Computed values

Crystal	Symmetry	System	Functional	Result
Bi2MgNi2Ti	R3m	(11-20) facet, 6.4 Å thick	PW91	theoretical band gap 0.00 eV
MoNiO6Sr2	I4/m	O-site N (4-fold site), doped with 16.7% nitrogen	DFT (PBEsol)	total spin moment per cell 1 μ_B; maximum local spin moment 0.757 μ_B